{"compound": "Bi adatom on Fe(100)", "method": "transition-state theory on r2SCAN+rVV10 with RPBE's prefactor", "remark": "this method missed its lab check on barriers; the prefactor is assumed, and may be tenfold off", "rate per path of exchange with a surface atom (25 °C) [s⁻¹]": 4.8e-13, "rate per path of exchange with a surface atom (100 °C) [s⁻¹]": 4.4e-08, "rate per path of exchange with a surface atom (250 °C) [s⁻¹]": 0.020, "rate per path of exchange with a surface atom (400 °C) [s⁻¹]": 28}
{"compound": "isolated Al adatom on Cu(110) under 3% biaxial compressive strain", "method": "transition-state theory on r2SCAN+rVV10", "remark": "not checked against measurements; the adatom is metastable, as it's lower once it enters or rearranges the surface; the prefactor is assumed, and may be tenfold off; only a scale, as the barrier is under 3 kT", "rate per path of exchange with a surface atom (400 °C) [s⁻¹]": 5.9e+11}
{"compound": "a single Cu adatom on Al(111) with Co in a quarter of its top layer", "method": "transition-state theory on PBEsol", "remark": "not checked against measurements; the adatom is partly embedded, or the surface buckles under it; the clean slab's structure differs between functionals; the added element's arrangement is assumed; the prefactor is assumed, and may be tenfold off", "rate per path of exchange with a surface atom (25 °C) [s⁻¹]": 7.7e-13, "rate per path of exchange with a surface atom (100 °C) [s⁻¹]": 7.1e-08, "rate per path of exchange with a surface atom (250 °C) [s⁻¹]": 0.033, "rate per path of exchange with a surface atom (400 °C) [s⁻¹]": 45}
{"compound": "single Ti atom adsorbed on the Au(111) surface at a biaxial tensile strain of 3%", "method": "transition-state theory on r2SCAN+rVV10", "remark": "not checked against measurements; the adatom is metastable, as it's lower once it enters or rearranges the surface; functionals disagree on its spin; the prefactor is assumed, and may be tenfold off", "rate per path of exchange with a surface atom (25 °C) [s⁻¹]": 1.5e+11}
{"compound": "a single Cu adatom on Ta(110) with Sb in a quarter of its top layer", "method": "transition-state theory on r2SCAN+rVV10", "remark": "not checked against measurements; the adatom is metastable, as it's lower once it enters or rearranges the surface; probably depends on the cell's size; the added element's arrangement is assumed; the prefactor is assumed, and may be tenfold off", "rate per path of exchange with a surface atom (25 °C) [s⁻¹]": 1.4, "rate per path of exchange with a surface atom (100 °C) [s⁻¹]": 380, "rate per path of exchange with a surface atom (250 °C) [s⁻¹]": 240000, "rate per path of exchange with a surface atom (400 °C) [s⁻¹]": 8.3e+06}
{"compound": "Si adatom on Pd(100)", "method": "transition-state theory on RPBE with PBEsol's prefactor", "remark": "the same calculation in r2SCAN+rVV10 missed its lab check on barriers; the program warned about an electronic state; the slab's magnetism may be an artefact; the prefactor is assumed, and may be tenfold off", "rate per path of exchange with a surface atom (25 °C) [s⁻¹]": 1.2e+06, "rate per path of exchange with a surface atom (100 °C) [s⁻¹]": 2.8e+07, "rate per path of exchange with a surface atom (250 °C) [s⁻¹]": 1e+09, "rate per path of exchange with a surface atom (400 °C) [s⁻¹]": 7.7e+09}